Calculated properties

La3BiO7 (Cmcm, No. 63) by DFT (r2SCAN) => mean electron mass 0.76 m_e